Relaxed structures from a DFT study of an SnS-type monolayer of SnSe; at +4% biaxial strain

They can include metastable forms, forms that only their symmetry keeps from distorting, and reference structures, such as a clean host or a free molecule. Many lattices were held, and may come from another functional.

A free-standing sheet (2 Se and 2 Sn atoms), relaxed in r2SCAN+rVV10:
4
Lattice="4.6606 0 0 0 4.3428 0 0 0 17" pbc="T T F"
Se 1.285 0 6.832
Sn 2.753 2.171 7.782
Sn 0.001 0 9.218
Se 1.468 2.171 10.168

A free-standing sheet (2 Se and 2 Sn atoms), relaxed in r2SCAN:
4
Lattice="4.7929 0 0 0 4.3243 0 0 0 17" pbc="T T F"
Se 1.347 0 6.836
Sn 2.813 2.162 7.811
Sn 0.018 0 9.189
Se 1.484 2.162 10.164

A free-standing sheet (2 Se and 2 Sn atoms), relaxed in PBEsol:
4
Lattice="4.4059 0 0 0 4.4067 0 0 0 17" pbc="T T F"
Se 1.156 0 6.833
Sn 2.632 2.203 7.712
Sn 4.377 0 9.288
Se 1.446 2.203 10.167

A free-standing sheet (2 Se and 2 Sn atoms), relaxed in LDA:
4
Lattice="4.3653 0 0 0 4.3661 0 0 0 17" pbc="T T F"
Se 1.133 0 6.855
Sn 2.621 2.183 7.701
Sn 4.323 0 9.299
Se 1.445 2.183 10.145
